DFT results

DFT (r2SCAN) gives AuRaSeF [P4/nmm] (-1% biaxial strain in the (110) plane) a volume of 23.4 Å³ per atom. DFT (r2SCAN) predicts that Sr2Ag [Pnnm] (at 4 GPa) has a volume of 37.0 Å³ per atom. In the lab, AlN (2H, P63mc) shows a thermal conductivity of 2.85 W/(cm K). DFT (PBEsol) gives B1 aluminium nitride a mean lattice thermal conductivity at 300 K of 76.48 W/(m K) and a mean lattice thermal conductivity at 300 K with a single isotope of each element of 76.55 W/(m K). DFT (r2SCAN) gives orthorhombic magnesium silicon nitride (+2.25% biaxial strain in the (100) plane) an energy relative to the unstrained cell of 12.12 meV/atom and a mean in-plane stress, positive in tension of 7.969 GPa. Experimentally, unstrained Sr2Ta2O7 (Cmcm) has a band gap of 4.5 eV. DFT (PBEsol) predicts that Sr2Ta2O7 (strontium pyrotantalate) [Cmcm] (+1.12% shear strain between [100] and [001]) has a calculated smallest direct gap of 2.935 eV. DFT (r2SCAN) gives the lanthanum nickel antimonide La2NiSb [Amm2] a density of 6.838 g/cm³, a mean distance to the nearest neighbour of 2.959 Å, a lattice constant a of 4.358 Å, a lattice constant b of 4.401 Å, a lattice constant c of 11.61 Å and a mean distance from the La site to its first shell of neighbours of 3.211 Å. MS-B86bl gives HfZrCu2 [P4mm] a formation energy of -0.16 eV per atom. hybrid DFT (HSE06) predicts that intermetallic MgTiAu4 [Cmmm] has a density of states within about 0.2 eV of the Fermi level of 0.257 states/eV per atom, a shear modulus (Hill average) of 51.90 GPa, a Young's modulus (Hill average) of 138.7 GPa, a Poisson's ratio (Hill average) of 0.336, a longitudinal speed of sound in a polycrystal of 3.872 km/s and a transverse speed of sound in a polycrystal of 1.923 km/s. r2SCAN+SOC predicts that BaSrTiS4 [P21/m] has a volume of 27.4 Å³ per atom. DFT (r2SCAN) gives TaW4 [I4/m] a lowest optical phonon at the zone centre (negative if imaginary) of 149.1 cm⁻¹. PET-OMat-S (machine-learned potential) predicts that intermetallic YSc2Pt6Pd3 [C2/m] has a shear modulus (Hill average) of 69.71 GPa, a Young's modulus (Hill average) of 183.6 GPa, a highest zone-centre vibration of the computed cell of 221.4 cm⁻¹, an energy of mixing from YPt2Pd and ScPt2Pd in the P4/mmm structure of 8.789 meV/atom, a Poisson's ratio (Hill average) of 0.317 and a longitudinal speed of sound in a polycrystal of 4.316 km/s. optB88-vdW gives intermetallic MnFeCoSn [Pmmm] (on the lattice of MnCoRuSn) a density of states within about 0.2 eV of the Fermi level of 0.971 states/eV per atom, a mean Fermi velocity of 1.465 10⁵ m/s, a spin polarisation near the Fermi level of 54.15 % and a largest spin moment on one atom of 3.096 μB. DFT (LDA) predicts that Pb2GeSn [Pmm2] (at 4.5 GPa) has a density of states within about 0.2 eV of the Fermi level of 0.135 states/eV per atom. DFT (PBEsol) gives the cesium gold selenide CsAuSe3 [C2/c] (+1.2% shear strain between [001] and [010]) a calculated band gap of 0.72 eV. PET-OMat-S (machine-learned potential) predicts that the titanium niobium molybdenum silicide TiNbMoSi [P4mm] has a volume of 15.8 Å³ per atom. SevenNet-0 (machine-learned potential) gives Cu2PbTe3 [Imm2] (on the lattice of Cu2SnTe3) a lowest optical phonon at the zone centre (negative if imaginary) of 14.34 cm⁻¹.